Computed values

(101)-oriented alpha-cristobalite SiO$_2$ with 4.9 Q3 Si-OH surface sites per nm², band of the O-H stretch of hydrogen-bonded OH bonded to Hf and Si (one mode per cell) at the reacting site before the step O-HfCl3* + NH3 → O-HfCl2(NH2)* + HCl (earlier: HfCl4 binds at O-H and loses Cl as HCl), simulation cell of 1.6 nm² by GGA-PBEsol -> avg. bond length (stretching bonds) 0.998 Å
hydroxylated α-Al$_2$O$_3$(0001) with a bridging OH density of 15.3 nm⁻², band of the O-H stretch of OH bonded to two Al (the lower in wavenumber of 2 such; one mode per cell) at the reacting site before the step O-H* + MoCl5 → O-MoCl4* + HCl, simulation cell of 1.4 nm² by GGA-PBEsol -> avg. bond length (stretching bonds) 0.973 Å
Si0.5Ge0.5(100)-(2×1), with one H on each dimer atom, band of the Mo-Si stretch of Si bonded to two Ge, Mo and Si (mixed with the motion of the slab's own bonds; one mode per cell) at the reacting site after the step Si-H* + MoO2Cl2 → Si-MoO2Cl* + HCl, 1.2 nm² cell by GGA-PBEsol (remark: one random arrangement of the alloy; the product may have lower forms) -> avg. bond length (stretching bonds) 2.537 Å
bare buckled-dimer Si(100)-p(2×2) surface, band of the symmetric C-H stretch of CH3 bonded to Si (3 modes per cell) at the reacting site after the step SiMe3(NMe2) → SiMe3* + NMe2*, simulation cell of 1.2 nm² by rev-vdW-DF2 (remark: the product may have lower forms) -> avg. bond length (stretching bonds) 1.104 Å